GGA-PBEsol gives GaAl5N6 (space group P3m1) an energy of formation of -1.3 eV/atom.

PW91 gives Ga2AlN3 (space group P3m1) (P3m1 ordering, 33% unlike pairs) (remark: doubtful: it includes the strain energy of another functional's geometry) an energy of formation of -0.8 eV/atom.

r²SCAN+rVV10 gives a 2D slab of zirconium diselenide (remark: doubtful: it includes the strain energy of another functional's geometry) an energy of formation of -1.5 eV/atom.

rVV10 gives Ge2SSe (space group Pm) an energy of formation of -0.3 eV/atom.